GGA-PBE gives an isolated sheet of Sb4SeS5 a mixing enthalpy ΔH_mix with respect to Sb2Se3 and Sb2S3 in the same 2D structure of 12.22 meV per atom.